Computed values

Formula; Symmetry; Theory; K0 [GPa]
AlGaN2; R-3m; PBE; 232
monoclinic Hf3S9SeZr2; Cm, monoclinic; PET-OMat-S+D3(BJ) (machine-learned potential); 41